Computed values

RuO2 in P42/mnm, dilute Cu solute; DFT-r2SCAN (remark: it replaces Ru); ΔH_soln (at solute saturation) 0.72 eV; volume change ΔV -1.3 Å³ per solute atom; μ_solute 0.4 μ_B
rhombohedral Sc4SeS2 in No. 166, dilute O substitutional on S (O_S); DFT-r2SCAN; ΔH_soln (at solute saturation) 1.02 eV; volume change ΔV -13.6 Å³ per solute atom
cubic YB12 in No. 225, dilute Sc substitutional on Y (Sc_Y); DFT-r2SCAN; ΔH_soln (at solute saturation) 0.04 eV; volume change ΔV -3.7 Å³ per solute atom; strongest impurity–vacancy binding energy (vacancy on a neighbouring site) 0.14 eV
Zr3AlC2 MAX phase, dilute solid solution of copper; DFT-r2SCAN (remark: it replaces Al); ΔH_soln (at solute saturation) 1.16 eV; volume change ΔV -1.7 Å³ per solute atom
hexagonal V12Al3C8 in No. 193, dilute solid solution of silver; DFT-r2SCAN (remark: it replaces Al); ΔH_soln (at solute saturation) 0.65 eV; volume change ΔV 3.1 Å³ per solute atom
orthorhombic LaNi2Al3 in No. 63, dilute solid solution of palladium; DFT-r2SCAN (remark: it replaces Ni); ΔH_soln (at solute saturation) 0.21 eV; volume change ΔV 6.6 Å³ per solute atom
CaZnGe in P63/mmc, dilute P solute; DFT-r2SCAN (remark: it replaces Ge); ΔH_soln (at solute saturation) 0.59 eV; volume change ΔV -6.9 Å³ per solute atom
rock-salt YAs in Fm-3m, dilute Cu solute; DFT-r2SCAN (remark: it replaces As); ΔH_soln (at solute saturation) 0.74 eV; volume change ΔV -2.3 Å³ per solute atom
orthorhombic NbCoAs in No. 62, dilute solid solution of nickel; DFT-r2SCAN (remark: it replaces Co); ΔH_soln (at solute saturation) 0.04 eV; volume change ΔV 0.7 Å³ per solute atom; μ_solute 0.2 μ_B
Zr4CuP in P4/mcc, dilute Ba solute; DFT-r2SCAN (remark: it replaces Cu); ΔH_soln (at solute saturation) 2.61 eV; volume change ΔV 15.2 Å³ per solute atom
delta-AuSn, dilute solid solution of antimony; DFT-r2SCAN (remark: it replaces Sn); ΔH_soln (at solute saturation) 0.09 eV; volume change ΔV 1.7 Å³ per solute atom
Ti2AlN MAX phase, dilute solid solution of cobalt; DFT-r2SCAN (remark: it replaces Al); ΔH_soln (at solute saturation) 1.15 eV; volume change ΔV -2.6 Å³ per solute atom; μ_solute 1.8 μ_B
Hf2Ga in I4/mcm, dilute Al solute; DFT-r2SCAN (remark: it replaces Ga); ΔH_soln (at solute saturation) 0.11 eV; volume change ΔV 1.7 Å³ per solute atom
hexagonal Mo15S19 in No. 176, dilute solid solution of chromium; DFT-r2SCAN (remark: it replaces Mo); ΔH_soln (at solute saturation) 0.32 eV; volume change ΔV 0.1 Å³ per solute atom; μ_solute 2.2 μ_B
BaIr2Al9 in P6/mmm, dilute Ru solute; DFT-r2SCAN (remark: it replaces Ir); ΔH_soln (at solute saturation) 0.07 eV; volume change ΔV -0.8 Å³ per solute atom
beta-Mg17Al12, dilute solid solution of tin; DFT-r2SCAN (remark: it replaces Al); ΔH_soln (at solute saturation) 0.81 eV; volume change ΔV 9.9 Å³ per solute atom
orthorhombic AgAu2 in No. 71, dilute solid solution of tellurium; DFT-r2SCAN (remark: it replaces Au); ΔH_soln (at solute saturation) 1.06 eV; volume change ΔV 10.1 Å³ per solute atom
delta-WN in P-6m2, dilute Co solute; DFT-r2SCAN (remark: it replaces W); ΔH_soln (at solute saturation) -1.01 eV; volume change ΔV -1.7 Å³ per solute atom; μ_solute 1.7 μ_B
orthorhombic WGe2 in No. 62, dilute solid solution of arsenic; DFT-r2SCAN (remark: it replaces Ge); ΔH_soln (at solute saturation) 0.28 eV; volume change ΔV 0.6 Å³ per solute atom
L10 MnGa in P4/mmm, dilute Sn solute; DFT-r2SCAN (remark: it replaces Ga); ΔH_soln (at solute saturation) 0.48 eV; volume change ΔV 8.9 Å³ per solute atom
tetragonal Mg2CoIr5B2 in No. 127, dilute O substitutional on B (O_B); DFT-r2SCAN; ΔH_soln (at solute saturation) 5.88 eV; volume change ΔV 2.4 Å³ per solute atom
hexagonal Mn2Ge in No. 194, dilute solid solution of barium; DFT-r2SCAN (remark: it replaces Mn); ΔH_soln (at solute saturation) 4.83 eV; volume change ΔV 35.1 Å³ per solute atom
B1 ZrN, dilute F substitutional on N (F_N); DFT-r2SCAN; ΔH_soln (at solute saturation) 1.66 eV; volume change ΔV 4.1 Å³ per solute atom
trigonal Mo2C in No. 162, dilute solid solution of nickel; DFT-r2SCAN (remark: it replaces Mo); ΔH_soln (at solute saturation) 1.00 eV; volume change ΔV -3.4 Å³ per solute atom